DFT results

beta-nickel pyroarsenate
functional: HSE06
theoretical energy gap: 4.7 eV

BaGeRuO6 (P312)
functional: HSE06
theoretical energy gap: 1.7 eV

Pd₂Sb₂Sr (P2₁/m)
functional: HSE06
theoretical energy gap: 0.0 eV
observed: Pd2Sb2Sr (ThCr2Si2 type, I4/mmm): band gap 0 eV (a metal, no gap)

CsH₄K₃ (I4/mmm)
functional: HSE06
theoretical energy gap: 3.5 eV

Ca4AgAuN2 (Amm2)
functional: r2SCAN
theoretical energy gap: 0.0 eV

Sr2GaGeAs (P21/m)
functional: r2SCAN+rVV10
theoretical energy gap: 0.0 eV

BBr₅La₄ (C2/m)
functional: HSE06
theoretical energy gap: 0.0 eV

I₄KLiMn (I4̄)
functional: HSE06
theoretical energy gap: 4.0 eV

Pd₃S₈V₂ (P3̄m1)
functional: HSE06
theoretical energy gap: 1.7 eV

MgCoGeO4 (Imma)
functional: HSE06
theoretical energy gap: 3.2 eV

C₁₂H₁₂NaO₁₂Tb (C222₁)
functional: HSE06
remark: 4f levels left out
theoretical energy gap: 3.8 eV

Mg₃MnN₄ (Pmn2₁)
functional: HSE06
theoretical energy gap: 1.1 eV

Ti2Ta2Mo (C2/m)
functional: r2SCAN
theoretical energy gap: 0.0 eV

Cs₃F₆Np (C2/m)
functional: r2SCAN+U
theoretical energy gap: 1.6 eV

O₈P₂SnTl₂ (P3̄)
functional: HSE06
theoretical energy gap: 5.0 eV

Nb₃Te₂ (P2₁/m)
functional: HSE06
theoretical energy gap: 0.0 eV

Cd₃Cs₂K₂O₅ (P1̄)
functional: HSE06
theoretical energy gap: 2.6 eV

Zn2SnGeN4 (Pmn21)
functional: HSE06
theoretical energy gap: 1.9 eV

Cl₆FeSnTl₂ (P1̄)
functional: HSE06
theoretical energy gap: 3.4 eV

AlCu₂GaS₄ (I4̄)
functional: r2SCAN
theoretical energy gap: 1.7 eV

O₁₂RuSm₆ (R3̄)
functional: HSE06
remark: 4f levels left out
theoretical energy gap: 1.0 eV

NbO₈Sr₄V (Cmmm)
functional: r2SCAN+U
theoretical energy gap: 1.1 eV

Ag2CuCl2F (Cmc21)
functional: HSE06
theoretical energy gap: 2.0 eV

Br₇Ca₂CsLi₂ (I4/mmm)
functional: r2SCAN+rVV10
theoretical energy gap: 5.3 eV

LaYO3 (P21/m)
functional: HSE06
theoretical energy gap: 4.2 eV

C2H8Cl2N4NiS2 (Cc)
functional: HSE06
theoretical energy gap: 3.2 eV

Cl₂Cs₂H₆O₆Te (P2₁/c)
functional: HSE06
theoretical energy gap: 5.2 eV

C₁₂H₈IN₃ (P1̄)
functional: HSE06
theoretical energy gap: 3.8 eV

Cs2SrPaSe4 (P2/m)
functional: HSE06
theoretical energy gap: 2.2 eV

CInRh₃ (Pm3̄m)
functional: r2SCAN
theoretical energy gap: 0.0 eV

C₅H₃N₃O₂ (P2₁/c)
functional: HSE06
theoretical energy gap: 4.1 eV

F₈HgNa₂Rb (P1̄)
functional: HSE06
theoretical energy gap: 2.7 eV